Simulation summary

tetragonal platinum(II) sulfide (uniaxial strain ∥ [100]: -1.5%) was studied in PBEsol, where its lowest Γ-point phonon frequency excluding acoustic modes (imaginary reported as negative) equals 107.3 1/cm.
tetragonal HfTiRuZn in I4/mmm, tetragonal was studied in PET-MAD-S 1.6 (machine-learned potential), where its volume equals 16.3 A^3/atom.
tetragonal HfTiNbGa in P4mm, tetragonal was studied in MACE-MPA-0 (machine-learned potential) (remark: without LO-TO splitting), where its highest optical phonon frequency at Γ equals 216 1/cm.
CaPdAlGe in R3m was studied in r²SCAN+D3(BJ)-ATM, where its basal-plane ρλ equals 12.59 10⁻¹⁶ Ω m² and its ρλ along the c-axis equals 15.54 10⁻¹⁶ Ω m².
tetragonal Ga2SiSe in I-42d, tetragonal was studied in r2SCAN, where its direction-averaged optical dielectric constant equals 11.05 and its zero-frequency electronic refractive index (directional average) equals 3.324.
Within rMGGAC, cubic BaSrIrNiO6 in F-43m, cubic (remark: doubtful) is found to have an orientationally averaged effective hole mass (harmonic average) of 2.024 m_e.
Mg2Hg3STe4 in R3m was studied in r2SCAN (remark: without LO-TO splitting), where its highest optical phonon frequency at Γ equals 267 1/cm.
cubic TiTaW2 in F-43m, cubic was studied in vdW-DF3-opt2, where its volume equals 16.3 A^3/atom.